formula	space group	case	method	remark	result	experiment
sillenite Bi12TiO20	-	fluorine dopant on an oxygen site (FO), site 8c at 0.19 0.19 0.19, in the growth that favours it most	r2SCAN with HSE06 band edges	-	formation energy (charge +1, Fermi level at VBM) -1.90 eV; formation energy (charge -1, Fermi level at VBM) 4.71 eV	-
tetragonal Ba3GeO5	No. 130	-	r²SCAN	-	heat of formation -2.74 eV atom⁻¹	-
ScMn2	Cmcm	(001) surface, ending in half a plane of Mn over Sc	r²SCAN	-	work function 3.09 eV	-
Ag2BiSbSe4	Imma	interstitial H, in the growth that favours it most	r2SCAN with HSE06 band edges	-	energy of defect formation with the Fermi level at the gap centre 1.66 eV	-
orthorhombic Mg2InSbN4	No. 31	zinc dopant on an indium site (ZnIn), in equilibrium with the phases into which the crystal would decompose	r2SCAN with HSE06 band edges	-	formation energy (charge +2, Fermi level at VBM) 1.44 eV; formation energy (charge +1, Fermi level at VBM) 2.08 eV; formation energy (charge 0, Fermi level at VBM) 1.83 eV; formation energy (charge -1, Fermi level at VBM) 2.62 eV	-
O1-NiO2	P-3m1	N on O's site, in equilibrium with the phases into which the crystal would decompose	r2SCAN+rVV10 with HSE06 band edges	-	energy of defect formation with the Fermi level at the gap centre 4.53 eV	-
monoclinic zinc metasilicate pyroxene	-	aluminum dopant on a silicon site (AlSi)	HSE	further charges may be stable	charge-state transition level (0/+) referenced to the VBM 0.44 eV; charge-state transition level (0/+) under the CBM 5.10 eV; charge-state transition level (-/0) referenced to the VBM 1.05 eV; charge-state transition level (-/0) under the CBM 4.50 eV	-
orthorhombic SrCaZnBi2	No. 36	neutral zinc monovacancy (VZn), Zn-rich	r2SCAN+rVV10	-	unrelaxed defect formation energy 0.98 eV; Δμ_tot 0.0 μ_B	-
BiFeO3	P4mm	-	r2SCAN+U	-	energy above the hull (EAH) 19 meV/atom; density 7.83 g/cm³; ΔHf (incl. SOC) -1.423 eV atom⁻¹	BiFeO3 (R3c): density = 8.38 g/cm³ (bulk)
langasite-type La3Ga5SnO14	-	neutral gallium monovacancy (VGa), site 2d at 1/3 2/3 0.47, Ga-rich	r²SCAN	-	unrelaxed defect formation energy 9.76 eV; Δμ_tot 1 μ_B	-
beta-tin monoselenide	No. 63	(010) face, outermost layer Sn, subsurface Se	r2SCAN+rVV10	-	cleavage energy 32.5 meV/Å²; half the trace of the surface stress tensor (tensile positive) -0.2 N/m	-
orthorhombic ScNiB4	No. 55	(010) face, outermost layer B, subsurface B and Sc	r²SCAN	-	surface energy 3.12 J m-2	-
tetragonal BaYFe2O5	No. 123	(102) face, outermost layer half a plane of O, subsurface O and O	r2SCAN+U	-	half the trace of the surface stress tensor (tensile positive) 1.4 N/m	-
tetragonal Pt5GaP	No. 123	(100) face, outermost layer Pt3P, subsurface Pt2Ga and, on the other side, outermost layer Pt2Ga, subsurface Pt3P	r²SCAN	-	average surface energy 1.70 J m-2; directionally averaged mean tensile surface stress f 2.3 N/m	-
orthorhombic Hf3O3N2	No. 63	sulfur dopant on a nitrogen site (SN)	r2SCAN with HSE06 band edges	-	PL band width W(300 K) for hole capture by the -1 state 0.56 eV	-
orthorhombic hafnia	No. 29	pair made of a strontium dopant on a hafnium site and a strontium dopant on a hafnium site (SrHf–SrHf)	r²SCAN	-	charge-state transition level (-/0) referenced to the VBM 0.29 eV; charge-state transition level (2-/-) referenced to the VBM 0.46 eV; charge-state transition level (4-/2-) referenced to the VBM 0.88 eV	-